{"compound": "the aqueous cleavage of the Si-Si bond of SiH(SiH3)2-SiH3 (a cluster model of silicon) by H2F3⁻", "system": "3 further explicit waters, etchant at 1 mol/L, associative path", "method": "r2SCAN-D4/SMD//B3LYP-D4", "remark": "this method missed its lab check", "ΔG‡ at 25 °C (maximum rise in G from the reactants or any prior minimum) [kJ/mol]": 110.4, "base-10 logarithm of the per-bond Eyring rate in s⁻¹ at 25 °C and an etchant concentration of 1 mol L⁻¹": -6.6}
{"compound": "HfO₂(1̄11) (monoclinic, hydroxylated, 2.3 terminal OH nm⁻² + 2.3 bridging OH nm⁻²)", "system": "I atom (in HfI3; bonded to Hf, and to Hf of the surface; one of 2 alike) of reacted HfI4 (split into HfI3 (on Hf and O) and I (on Hf)), surface coverage 0.76 nm⁻²", "method": "r2SCAN+rVV10", "remark": "other products may be lower", "bond length d(I-Hf) [Å]": 2.83, "adsorbate–surface I–Hf bond length [Å]": 3.21, "height h above the top non-H atom of the adsorbate-free slab [Å]": 1.4}
{"compound": "Ga-P bond-breaking step in wet etching of GaP (modeled by the GaCl₂(H₂O)-PH₂ cluster) by liquid water", "system": "neat H₂O, hydrolytic route, 3 added explicit H₂O", "method": "ωB97M-V/C-PCM//B3LYP-D4", "remark": "this method missed its lab check; in ωB97M-V/SMD it lies below a neighboring minimum, so is no barrier from that side; includes the metal's uptake of water; the metal may hold too few waters", "ΔG of TS2 vs. separated reactants (Ga–P cleavage, 25 °C) [kJ/mol]": 3.0}
{"compound": "reaction TiCpCl3* + Si* → TiCpCl2* + SiCl* on Si-terminated C49-TiSi2(021) (axes a < c < b)", "method": "r2SCAN+rVV10//rev-vdW-DF2", "remark": "this method puts whole depositions too far uphill; the surface itself rearranges", "reaction energy for separately adsorbed reactants and products [eV]": -1.63}
{"compound": "aqueous half-reaction [Ru(NH3)3(H2O)3]³⁺ + e⁻ ⇌ [Ru(NH3)3(H2O)3]²⁺", "method": "ωB97M-V/C-PCM//B3LYP-D4 with no outer waters and a literature proton hydration energy", "remark": "the same calculation in ωB97M-V/SMD missed its lab check", "standard potential E° vs. SHE [V]": 1.14}
{"compound": "fluorite AuAl2(110) with one adsorbed Cl atom per cell", "system": "153 Å² surface cell", "method": "DFT (r2SCAN)", "remark": "the bare face reconstructs in this cell", "mean Al–Cl bond distance across the interface between added atoms and substrate [Å]": 2.34}
{"compound": "an O vacancy holding one H in amorphous In-Ga-Zn oxide (In:Ga:Zn = 1:3:6)", "system": "mean over sites", "method": "hybrid DFT (HSE06)", "remark": "a learned potential made the glass; not checked against measurements; leaves out levels buried in the valence band, so may be too shallow; some of its traps are shallow in r2SCAN, and may ionise in a larger cell", "occupied defect Kohn–Sham eigenvalue relative to the CBM, charge -1 [eV]": -1.11}
{"compound": "gas-phase dissociative ionization e⁻ + Zr(OiPr) → Zr⁺ + OiPr + 2 e⁻", "method": "ωB97M-V//ωB97X-D3(BJ)", "remark": "not checked against measurements; an atom's spin-orbit lowering may be too small", "0 K thermochemical threshold energy [eV]": 11.40}
{"compound": "diamond cubic Si", "system": "Coᵢ-Ge(Si) complex, charge +1, spin 1, about C2v symmetry, nucleus: Si with 3 Si at 2.35 Å and 1 Ge at 2.39 Å, 4.58 Å from the atom with the most spin, mean of 2 alike", "method": "PBEsol on HSE06 geometries", "remark": "the isotropic part lacks core polarization", "²⁹Si isotropic hyperfine coupling constant [MHz]": -3.03, "²⁹Si anisotropic HFCC A_aniso (A∥ = A_iso + 2A_aniso) [MHz]": -1.08}
{"compound": "clean TiN(100)", "system": "F atom (bonded to Ti of the surface) of adsorbed atomic F, surface coverage 0.86 nm⁻²", "method": "r2SCAN on r2SCAN+rVV10 geometries", "ground-state Bader charge of F [e]": -0.70, "Bader atomic charge q(F) in the core-hole final state, hole charge counted [e]": -0.01, "Bader electrons gained by the adsorbate upon core-hole creation (overestimates the charge transfer)": 0.31}
{"compound": "cubic RuO₄", "method": "optB88-vdW//rev-vdW-DF2", "remark": "not checked against measurements", "ΔHf(298 K) from Ru(s) and O₂(g, 1 bar), harmonic approximation [eV per atom]": -0.800}
{"compound": "O-site N dopant in a-InGaZnO₄ (270 K/ps quench)", "system": "on O site, pre-defect bond distances to Ga/In/In = 1.82/2.13/2.18 Å, EC − EF = 0, w.r.t. ½N₂ and ½O₂", "method": "HISS", "remark": "a learned potential made the glass; not checked against measurements, and a related check on crystals missed; a single hole may be bound too weakly; one site in one model", "formation energy of the defect in the 0 charge state [eV]": 4.58}